Li3ClF6 in C2/m by HSE06 -> volume 10.7 Å³/atom
Tl2Cu2ZrS4 in C2/m, element: Tl by a learned potential, harmonic, on a structure that the potential relaxed and DFT didn't -> lowest optical phonon at Γ (negative if imaginary) by a learned potential 34 cm⁻¹, highest phonon at Γ without the LO shift by a learned potential 327 cm⁻¹, lowest phonon among the waves that double the cell (negative if imaginary) by a learned potential 24 cm⁻¹, most imaginary phonon (negative, or 0 if there is none) by a learned potential 0 cm⁻¹, top of the phonon spectrum by a learned potential 330 cm⁻¹, mean phonon frequency by a learned potential 158 cm⁻¹
ScBe2 intermetallic in P6/mmm by r²SCAN -> density 2.53 g/cm³, energy above competing phases 113 meV/atom, cohesive energy 3.93 eV/atom, states at Fermi level 0.48 per eV per atom
RaPt2O4 (radium platinum oxide) in I41/a by r²SCAN -> formation energy -1.33 eV/atom